NiTiO$_3$ (Imm2) was studied in DFT-r2SCAN, where its shear modulus equals 71 GPa and its Young's modulus equals 186 GPa.
Ag$_2$ZnSi$_4$H$_3$I$_3$ (P-1) was studied in DFT-HSE06, where its calculated least direct gap equals 1.80 eV.
Within DFT-PBEsol, Ba$_2$Zr$_2$Al$_7$As (P-3m1) is found to have a net moment of 0.00 μB per atom.
Zr2OsAl3 (P63/mmc) was studied in DFT-r2SCAN (remark: the magnetic order is undecided), where its net moment equals 0.08 μB per atom.
BaGeSiO$_5$ (P2$_1$/m) was studied in DFT-HSE06, where its net moment equals 0.00 μB per atom.
BaAc$_4$NiS$_4$ (Cmcm) was studied in DFT-PBEsol, where its shear modulus equals 30 GPa and its Young's modulus equals 78 GPa.
Within DFT-r2SCAN, a (130)-oriented surface of Ti$_4$O$_5$ (I4/m) is found to have a surface energy of 1.11 J/m².
A (101)-oriented surface of Rb$_2$Ge$_2$SiO$_7$ (P2$_1$) was studied in r2SCAN+rVV10, where its surface energy equals 0.77 J/m².
Within DFT-r2SCAN, Cs$_2$CuGaP$_2$ (P4$_2$/m) is found to have a shear modulus of 10 GPa and a Young's modulus of 28 GPa.
The (11-2) surface of Hf2GaAl (C2/m) was studied in DFT-r2SCAN, where its surface energy equals 1.80 J/m².
Within DFT-r2SCAN, Mn$_8$CoPt$_7$ (I4/mmm) is found to have a largest atomic moment of 4.01 μB, a magnetisation of 0.04 T, a size of the spin polarisation at Fermi level of 78 % and a lead of parallel spins over the best other order of -74.9 meV per magnetic atom.
alpha-quartz SiO$_2$ was studied in DFT-PBEsol, where its net moment equals 0.00 μB per atom.